{"compound": "gaseous Sn(NMe2)3", "system": "name: tris(dimethylamido)tin", "method": "ωB97X-D3(BJ)", "centre-to-ligand Sn–N distance [Å]": 2.043, "N–Sn–N valence angle [degrees]": 103}
{"compound": "the gas-phase ligand exchange SnCl4 + SiH3N(CH3)2 → Sn(N(CH3)2)Cl3 + SiH3Cl", "method": "ωB97X-D3(BJ)", "newly formed Sn–N bond distance in product 1 [Å]": 1.98, "Sn-N Mayer BO (bond formed, product 1)": 0.97, "Hirshfeld partial charge on the Sn atom of the first product [e]": 0.58, "Si-Cl bond length in the second product (bond formed by the reaction) [Å]": 2.05, "Mayer bond index for the Si-Cl bond formed in the second product": 1.13, "partial atomic charge of silicon in the second product (Hirshfeld method) [e]": 0.34}
{"compound": "transition state in the aqueous cleavage of the Sn-N bond of Sn(OH)3-NHSn(OH)3 (a cluster model of the oxidised surface of a nitride of Sn) by water", "system": "3 further explicit waters, in pure water, hydrolysis; at this point: Sn-N breaks", "method": "B3LYP-D4/C-PCM", "distance between the central Sn and the leaving N [Å]": 3.203, "imaginary-mode frequency νi (magnitude) [cm^-1]": 147}
{"compound": "the first transition state in the aqueous cleavage of the Sn-N bond of Sn(OH)3-NHSn(OH)3 (a cluster model of the oxidised surface of a nitride of Sn) by HF2⁻", "system": "3 further explicit waters, etchant at 1 mol/L, a path on which the metal first binds the new group; at this point: Sn-F forms and H transfer", "method": "B3LYP-D4/C-PCM", "distance between the central Sn and the leaving N [Å]": 2.215, "imaginary-mode frequency νi (magnitude) [cm^-1]": 76, "internuclear distance of the nascent Sn–F bond [Å]": 2.436, "angle between the forming bond and the leaving-group bond [degrees]": 111}